DFT results

Task: estimate the rev-vdW-DF2 result for Ru(C2H5)Cp(CO) adsorbed on Ru(10-15).
Answer: Ru-H bond length within the adsorbate 1.95 Å and C-O bond length within the adsorbate 1.20 Å